Calculated properties

According to r2SCAN, the (210) facet of cubic SrVO3 has an E_vac − E_F of 3.34 eV.
According to diffusion Monte Carlo on cohesion (with LDA's fixed nodes), BaCaMgP2 (P3m1, no. 156) has an atomisation energy per atom calculated with diffusion QMC of 3.576 eV per atom.
According to PBEsol+DMFT at 600 K, paramagnetic, orthorhombic perovskite SrTcO3 (Pnma, no. 62) (double counting: following, bands: pbesol, kelvin: 600) has a charge gap of the paramagnetic DMFT solution of 0.9 eV, a DMFT long-time local moment along one axis in the paramagnetic state, maximum over sites of 2.53 Bohr magnetons and a largest single-axis instantaneous local moment from dynamical mean-field theory of 2.776 Bohr magnetons.
According to PBEsol, MgNi3Si2 (P63/mmc) has a net magnetic moment μ of 0.00 Bohr magnetons per atom.